- Co3Pt intermetallic in Pm-3m, cubic: MS-B86bl net magnetization 1.5 μB per atom
- niobium chromium carbide NbCr2C2 in R-3m, rhombohedral, +0.75% uniaxial strain along [1-100]: DFT (r2SCAN) mean transverse strain ε_trans -0.190 %